Computed values

Compound; Case; Functional; Remark; Result
clean (0001) surface of ruthenium; reaction CoCp(CO)2 → Co(C5H5)(CO)* + CO* (CoCp(CO)2 = dicarbonyl(cyclopentadienyl)cobalt), surface cell area 1.01 nm², p = 10 Pa; transition-state theory on r2SCAN+rVV10; "this method missed its lab check on sticking probabilities; an upper limit; no saddle was found"; "log10 of the net rate per site in s⁻¹, ignoring competing reactions (150 °C) 4.3; log10 of the net rate per site in s⁻¹, ignoring competing reactions (250 °C) 4.2; log10 of the net rate per site in s⁻¹, ignoring competing reactions (350 °C) 4.2; log10 of the net rate per site in s⁻¹, ignoring competing reactions (450 °C) 4.2"
amorphous HfO2 with 6.7 OH per 100 Å² of surface; "reaction [I]* + Hf(NMe2)4 → NMe2* + [I]Hf(NMe2)3 (Hf(NMe2)4 = tetrakis(dimethylamido)hafnium) at a full inhibitor layer of iodoethane (bound by EtI → C2H5* + I*; 1.7 per nm²), surface cell area 1.19 nm², p = 10 Pa"; transition-state theory on r2SCAN+rVV10; "not checked against measurements; crowded by its periodic images; from a constrained structure, not a true saddle; one patch of a glass that a learned potential made; other bonds change too; the adsorbed product is only the whole precursor, with a bridging ligand; the constraint may raise the top; with estimated vibrations"; "log10 of the net rate per site in s⁻¹, ignoring competing reactions (150 °C) -5.1; log10 of the net rate per site in s⁻¹, ignoring competing reactions (250 °C) -5.6; log10 of the net rate per site in s⁻¹, ignoring competing reactions (350 °C) -6.0"
amorphous SiO2 with 4.1 OH per 100 Å² of surface; "reaction [C4H9O3P]H* + HfCp(NMe2)3 → [C4H9O3P]Hf(C5H5)(NMe2)2* + HNMe2 (HfCp(NMe2)3 = (cyclopentadienyl)tris(dimethylamido)hafnium) at a full inhibitor layer of butylphosphonic acid (bound by BuPO3H2 + OH* → PC4H10O3* + H2O; 3.4 per nm²), less one molecule per cell,, surface cell area 1.45 nm², p = 10 Pa"; transition-state theory on ωB97M-V//r2SCAN+rVV10; "not checked against measurements; an upper limit; one patch of a glass that a learned potential made; the slab has a lower form; with estimated vibrations"; "log10 of the net rate per site in s⁻¹, ignoring competing reactions (150 °C) 4.1; log10 of the net rate per site in s⁻¹, ignoring competing reactions (250 °C) 4.1; log10 of the net rate per site in s⁻¹, ignoring competing reactions (350 °C) 4.0"
amorphous Si3N4 with 4.3 NH2 and 4.3 NH per nm²; "reaction [C6H4N3]* + Hf(NMe2)4 → NMe2* + [C6H4N3]Hf(NMe2)3 (Hf(NMe2)4 = tetrakis(dimethylamido)hafnium) at a full inhibitor layer of benzotriazole (bound by benzotriazole + NH2* → C6H4N3* + NH3; 3.4 per nm²), 1.16 nm² cell, gas at 10 Pa"; transition-state theory on ωB97M-V//r2SCAN+rVV10; "not checked against measurements; from a constrained structure, not a true saddle; its edge-sharing tetrahedra may be unusually reactive; one patch of a glass that a learned potential made; the final products' energy is unknown; the slab has a lower form; with estimated vibrations"; "log10 of the net rate per site in s⁻¹, ignoring competing reactions (150 °C) -32.9; log10 of the net rate per site in s⁻¹, ignoring competing reactions (250 °C) -27.9; log10 of the net rate per site in s⁻¹, ignoring competing reactions (350 °C) -24.5"
clean (111) surface of copper; "reaction HfCp(NMe2)3 → Hf(C5H5)(NMe2)2* + NMe2* (HfCp(NMe2)3 = (cyclopentadienyl)tris(dimethylamido)hafnium) at a full inhibitor layer of HCOOH (bound by HCOOH → CHO2* + ½ H2; 6.7 per nm²), less one molecule per cell,, surface cell area 1.48 nm², p = 10 Pa"; transition-state theory on rev-vdW-DF2//r2SCAN+rVV10; "not checked against measurements; the inhibitors move aside, over an unknown barrier; the product can fall back, so it assumes a further step that takes 1 s; with estimated vibrations"; "log10 of the net rate per site in s⁻¹, ignoring competing reactions (150 °C) -1.3; log10 of the net rate per site in s⁻¹, ignoring competing reactions (250 °C) -3.6; log10 of the net rate per site in s⁻¹, ignoring competing reactions (350 °C) -5.8"
amorphous Al2O3 with 7.2 OH per nm²; "reaction O-[C4H12NSi]* + MoO2Cl2 → O-MoOCl2(O[C4H12NSi])* at a full inhibitor layer of bis(dimethylamino)dimethylsilane (bound by SiMe2(NMe2)2 + H* → SiC4H12N* + C2H7N; 1.8 per nm²), less one molecule per cell,, 1.11 nm² cell, gas at 10 Pa"; transition-state theory on r2SCAN+rVV10; "not checked against measurements; an unconfirmed saddle; one patch of a glass that a learned potential made; other bonds change too; the product can fall back, so it assumes a further step that takes 1 s; the slab has a lower form; with estimated vibrations"; "log10 of the net rate per site in s⁻¹, ignoring competing reactions (250 °C) -3.8; log10 of the net rate per site in s⁻¹, ignoring competing reactions (400 °C) -5.7; log10 of the net rate per site in s⁻¹, ignoring competing reactions (550 °C) -7.2"
clean (110) surface of tungsten; "reaction AlMe3 → AlMe2* + Me* (AlMe3 = trimethylaluminium) at a full inhibitor layer of aniline (bound by aniline → C6H6N* + ½ H2; 2.0 per nm²), surface cell area 1.48 nm², p = 10 Pa"; transition-state theory on rev-vdW-DF2//r2SCAN+rVV10; "not checked against measurements; the product can fall back, so it assumes a further step that takes 1 s; with estimated vibrations"; "log10 of the net rate per site in s⁻¹, ignoring competing reactions (150 °C) 2.8; log10 of the net rate per site in s⁻¹, ignoring competing reactions (250 °C) -0.6; log10 of the net rate per site in s⁻¹, ignoring competing reactions (350 °C) -2.9"
hydroxylated monoclinic ZrO2(-111) with 4.5 bridging OH nm⁻²; reaction butanal → C4H8O* (in which its C bonds to the surface's O), surface cell area 1.33 nm², p = 10 Pa; transition-state theory on optB88-vdW//r2SCAN+rVV10; "r2SCAN+rVV10 missed its lab check on sticking probabilities; a higher saddle may lie on the way; includes a rearrangement of the surface; no saddle was found; the product can fall back, so it assumes a further step that takes 1 s"; "log10 of the net rate per site in s⁻¹, ignoring competing reactions (150 °C) -0.2; log10 of the net rate per site in s⁻¹, ignoring competing reactions (250 °C) -3.0; log10 of the net rate per site in s⁻¹, ignoring competing reactions (350 °C) -4.9; log10 of the net rate per site in s⁻¹, ignoring competing reactions (450 °C) -6.2"
clean (0001) surface of cobalt; "reaction [C2H3O2]* + Hf(NMe2)4 → NMe2* + [C2H3O2]Hf(NMe2)3* (Hf(NMe2)4 = tetrakis(dimethylamido)hafnium) at a full inhibitor layer of acetic acid (bound by AcOH → C2H3O2* + ½ H2; 6.8 per nm²), surface cell area 1.47 nm², p = 10 Pa"; transition-state theory on r2SCAN+rVV10; "not checked against measurements; from a constrained structure, not a true saddle; the final products' energy is unknown; with estimated vibrations"; "log10 of the net rate per site in s⁻¹, ignoring competing reactions (150 °C) -35.3; log10 of the net rate per site in s⁻¹, ignoring competing reactions (250 °C) -29.6; log10 of the net rate per site in s⁻¹, ignoring competing reactions (350 °C) -25.6"
clean (110) surface of molybdenum; "reaction [C5H4N]* + Mo(NtBu)2(NMe2)2 → NMe2* + [C5H4N]Mo(NtBu)2(NMe2)* (Mo(NtBu)2(NMe2)2 = bis(tert-butylimido)bis(dimethylamido)molybdenum) at a full inhibitor layer of pyridine (bound by pyridine → C5H4N* + ½ H2; 4.6 per nm²), less one molecule per cell,, surface cell area 1.54 nm², p = 10 Pa"; transition-state theory on optB88-vdW//r2SCAN+rVV10; "not checked against measurements; from a constrained structure, not a true saddle; its electronic state is in doubt; the product can fall back, so it assumes a further step that takes 1 s; with estimated vibrations"; "log10 of the net rate per site in s⁻¹, ignoring competing reactions (150 °C) -32.2; log10 of the net rate per site in s⁻¹, ignoring competing reactions (250 °C) -29.8; log10 of the net rate per site in s⁻¹, ignoring competing reactions (350 °C) -28.1"
bare (100) face of TiN; "reaction Mo(PhEt)2 → Mo(PhEt)* + PhEt* (Mo(PhEt)2 = bis(ethylbenzene)molybdenum) at a full inhibitor layer of aniline (bound by aniline → C6H6N* + ½ H2; 4.5 per nm²), surface cell area 1.78 nm², p = 10 Pa"; transition-state theory on r2SCAN+rVV10; "not checked against measurements; a structure isn't fully relaxed; a surface atom is drawn up, over an unknown barrier; from a constrained structure, not a true saddle; its electronic state is in doubt; the final products' energy is unknown; with estimated vibrations"; "log10 of the net rate per site in s⁻¹, ignoring competing reactions (150 °C) -57.5; log10 of the net rate per site in s⁻¹, ignoring competing reactions (250 °C) -46.9; log10 of the net rate per site in s⁻¹, ignoring competing reactions (350 °C) -39.6"
bare (110) face of NiAl; reaction aniline → NHPh* + H* (by N-H scission), surface cell area 0.92 nm², p = 10 Pa; transition-state theory on optB88-vdW//r2SCAN+rVV10; "r2SCAN+rVV10 missed its lab check on sticking probabilities; assumes that the H is carried off"; "log10 of the net rate per site in s⁻¹, ignoring competing reactions (150 °C) 1.0; log10 of the net rate per site in s⁻¹, ignoring competing reactions (250 °C) 0.8; log10 of the net rate per site in s⁻¹, ignoring competing reactions (350 °C) 0.6; log10 of the net rate per site in s⁻¹, ignoring competing reactions (450 °C) 0.5"